compound  system  functional  remark  result
Si-Si bond breaking in Si(OH)$_{2}$-Si by F⁻/NH$_{4}$⁺ in water, edge site, ten-atom Si cage with H termination, (100)-face cluster model  explicit solvation by 3 extra waters, 1 molar etchant in preassociated form, associative channel  ωB97M-V/C-PCM//B3LYP-D4  this method missed its lab check  Gibbs energy of activation at 25 °C taken as the largest increase from the reactants or any preceding minimum 42.1 kJ/mol; log10 of the Eyring rate constant per bond (s⁻¹) at 25 °C and 1 M preassociated etchant 5.4
NH$_{3}$-assisted hydrolysis of the Si–Si bond in the silicon cluster model SiF$_{3}$-SiH$_{3}$ in aqueous solution  3 extra explicit H2O, [etchant] = 1 M, associative pathway  r2SCAN-D4/SMD//B3LYP-D4  this method missed its lab check  Gibbs energy of activation at 25 °C taken as the largest increase from the reactants or any preceding minimum 71.9 kJ/mol; log10 k (Eyring, per bond, k in s⁻¹, 25 °C, 1 M etchant) 0.2
aqueous cleavage of the Si-O bond of Si(OSi(OH)3)F2-OSi(OH)3 (a cluster model of SiO2) by HF2⁻  explicit solvation by 3 further H2O, 1 mol dm⁻³ etchant, associative mechanism as an alternative to the lowest route found  ωB97M-V/SMD//B3LYP-D4  this method missed its lab check; rough, as a constrained structure stands in for a saddle  Gibbs energy of activation at 25 °C taken as the largest increase from the reactants or any preceding minimum 29.1 kJ/mol
Ge-O bond breaking by HCl(aq) in SiGe modeled as a Ge(SiH$_{3}$)$_{3}$-OH cluster  explicit solvation by 3 extra waters, 1 molar etchant in preassociated form, associative channel  ωB97M-V/SMD//B3LYP-D4  this method missed its lab check  Gibbs energy of activation at 25 °C taken as the largest increase from the reactants or any preceding minimum 17.5 kJ/mol; log10 of the Eyring rate constant per bond (s⁻¹) at 25 °C and 1 M preassociated etchant 9.7
the aqueous oxidation of the In-As bond of In(OH)2(H2O)-AsH2 (a cluster model of InAs) by H2O2  1 further explicit water, etchant at 1 mol/L, a second alternative to the lowest path found, multistep oxidation  r2SCAN-D4/SMD//B3LYP-D4  this method missed its lab check; the metal has fewer neighbors than in many solids, so may react far more easily than its film; the metal may hold too few waters; ωB97M-V's barriers on metals are below measured ones  Gibbs energy of activation at 25 °C taken as the largest increase from the reactants or any preceding minimum 80.0 kJ/mol
aqueous oxidation of the Si-B bond of SiH2(OH)-BH3⁻ (a cluster model of boron-doped silicon) by H2O2 with NH3  3 additional explicit solvent waters, etchant standard state 1 mol/L, etchant pieces together from the start, non-lowest alternative, multistep oxidation  r2SCAN-D4/SMD//B3LYP-D4  this method missed its lab check  Gibbs energy of activation at 25 °C taken as the largest increase from the reactants or any preceding minimum 68.8 kJ/mol
reaction of Si(OSiH$_{3}$)$_{3}$–OH (model compound for SiO$_{2}$) with H$_{3}$PO$_{4}$ and the H$_{3}$O⁺ ion that cleaves the Si–O linkage in water  explicit solvation by 3 extra waters, 1 molar etchant in preassociated form, associative channel  ωB97M-V/C-PCM//B3LYP-D4  this method missed its lab check  Gibbs energy of activation at 25 °C taken as the largest increase from the reactants or any preceding minimum 77.3 kJ/mol; log10 of the Eyring rate constant per bond (s⁻¹) at 25 °C and 1 M preassociated etchant -0.8
NH$_{3}$-mediated Ge–Si bond hydrolysis in Ge(SiH$_{3}$)$_{2}$(OH)–SiH$_{3}$ (SiGe cluster model) in water  3 extra explicit H2O, [etchant] = 1 M, direct, adduct-free alternative to the lowest pathway found  ωB97M-V/C-PCM//B3LYP-D4  this method missed its lab check; rough, as a constrained structure stands in for a saddle; ωB97M-V's barriers for Ge and SiGe are far above those from measured etch rates  Gibbs energy of activation at 25 °C taken as the largest increase from the reactants or any preceding minimum 130.1 kJ/mol
aqueous cleavage of the Si-N bond of Si(OPO(OH)2)(OH)2-NHSiH3 (a cluster model of nitride in phosphoric acid) by HF with H3PO4  explicit solvation by 3 extra waters, 1 molar etchant in preassociated form, associative channel  LC-ωPBE-D3(BJ)/SMD//B3LYP-D4  this method missed its lab check; ωB97M-V's Si-N barriers are far below those from measured etch rates  free energy of activation ΔG$_{act}$ (25 °C, max. rise from reactants or any prior minimum, even off-path) 64.8 kJ/mol; log10 of the Eyring rate constant per bond (s⁻¹) at 25 °C and 1 M preassociated etchant 1.4
the aqueous cleavage of the Ge-Ge bond of Ge(OH)3-GeH3 (a cluster model of germanium) by NH2O⁻  3 further explicit waters, etchant at 1 mol/L, associative path  PBE0-D3(BJ)/SMD//B3LYP-D4  this method missed its lab check; ωB97M-V's barriers for Ge and SiGe are far above those from measured etch rates  Gibbs energy of activation at 25 °C taken as the largest increase from the reactants or any preceding minimum 85.3 kJ/mol; log10 k (Eyring, per bond, k in s⁻¹, 25 °C, 1 M etchant) -2.2
the aqueous oxidation of the Si-H bond of Si(SiH3)2(OH)-H (a cluster model of silicon) by H2O2 with F⁻  3 further explicit waters, etchant at 1 mol/L, its parts already together, an alternative to the lowest path found, multistep oxidation  ωB97M-V/SMD//B3LYP-D4  this method missed its lab check; probably too high, as this functional overestimates saddles with a long O-O bond  Gibbs energy of activation at 25 °C taken as the largest increase from the reactants or any preceding minimum 104.9 kJ/mol
the aqueous cleavage of the Si-Si bond of SiH3-SiH3 (a cluster model of silicon) by OH⁻  6 further explicit waters, etchant at 1 mol/L, associative path  LC-ωPBE-D3(BJ)/SMD//B3LYP-D4  this method missed its lab check  Gibbs energy of activation at 25 °C taken as the largest increase from the reactants or any preceding minimum 58.7 kJ/mol; log10 k (Eyring, per bond, k in s⁻¹, 25 °C, 1 M etchant) 2.5
peracetic acid (PAA) oxidation of the Si–Si bond of the Si model cluster SiF$_{3}$–SiH(SiH$_{3}$)$_{2}$ in aqueous solution  3 additional explicit water molecules, 1 M etchant, stepwise oxidation  ωB97M-V/SMD//B3LYP-D4  this method missed its lab check  Gibbs energy of activation at 25 °C taken as the largest increase from the reactants or any preceding minimum 48.9 kJ/mol; log10 k (Eyring, per bond, k in s⁻¹, 25 °C, 1 M etchant) 4.2; base-10 logarithm of the second-order rate constant per bond in L/(mol·s) from the Eyring equation at 25 °C and infinite dilution 4.2
oxidation of the Si–Ge bond in SiGe (modeled by the cluster SiH(GeH$_{3}$)$_{2}$-GeH$_{3}$) by H$_{2}$O$_{2}$ combined with NH$_{3}$ in aqueous solution  3 more explicit waters, c(etchant) = 1 mol/L, etchant preassembled, oxidation in multiple steps  LC-ωPBE-D3(BJ)/SMD//B3LYP-D4  this method missed its lab check; ωB97M-V's barriers for Ge and SiGe are far above those from measured etch rates  Gibbs energy of activation at 25 °C taken as the largest increase from the reactants or any preceding minimum 106.6 kJ/mol; log10 of the Eyring rate constant per bond (s⁻¹) at 25 °C and 1 M preassociated etchant -5.9
the aqueous cleavage of the Si-N bond of Si(OSiH3)(NH2)2-NHSiH3 (a cluster model of silicon oxynitride) by HO2⁻ (keeping its O-O bond)  3 further explicit waters, etchant at 1 mol/L, associative path  LC-ωPBE-D3(BJ)/SMD//B3LYP-D4  this method missed its lab check; ωB97M-V's Si-N barriers are far below those from measured etch rates  Gibbs energy of activation at 25 °C taken as the largest increase from the reactants or any preceding minimum 50.8 kJ/mol; log10 k (Eyring, per bond, k in s⁻¹, 25 °C, 1 M etchant) 3.9
Si–N bond cleavage in the silicon nitride cluster model Si(NHSiH$_{3}$)(NH$_{2}$)$_{2}$-NHSiH$_{3}$ by HF with H$_{3}$PO$_{4}$ in aqueous solution  explicit solvation by 3 extra waters, 1 molar etchant in preassociated form, associative channel  ωB97M-V/SMD//B3LYP-D4  this method missed its lab check; probably overstates the barrier, as another protonated group would leave first; ωB97M-V's Si-N barriers are far below those from measured etch rates  Gibbs energy of activation at 25 °C taken as the largest increase from the reactants or any preceding minimum 30.5 kJ/mol; log10 of the Eyring rate constant per bond (s⁻¹) at 25 °C and 1 M preassociated etchant 7.5